Calculated properties

Within transition-state theory on optB88-vdW//r2SCAN+rVV10, Mo(CO)6 adsorbed on a full inhibitor layer of hexafluoroacetylacetone (enol) (bound by Hhfac → C5HO2F6* + ½ H2; 2.6 per nm²), less one molecule per cell, on bare Mo(110) (1.54 nm² cell) (remark: not checked against measurements; with estimated vibrations) is found to have an Arrhenius activation energy of molecular desorption at 250 °C of 1.05 eV, a decadic logarithm of the molecular desorption rate constant in s⁻¹ at 150 °C of 6.5, a decadic logarithm of the molecular desorption rate constant in s⁻¹ at 250 °C of 9.0 and a decadic logarithm of the molecular desorption rate constant in s⁻¹ at 350 °C of 10.6.